{"formula": "4H-SiC(000-1) surface with every top-layer C capped by one H, after 6.1 H per nm² are exchanged for F", "case": "reaction H(surface) + 1/2 F2(g) → F(surface) + 1/2 H2(g), 0.98 nm² supercell", "xc": "r²SCAN+rVV10", "remark": "this method missed its lab check on metals; a rebuilt layer, which a real surface needn't reach; on the hexagonally stacked one of this polytype's two terraces", "ΔEr averaged over coverage from 0 to this value [eV]": -2.27}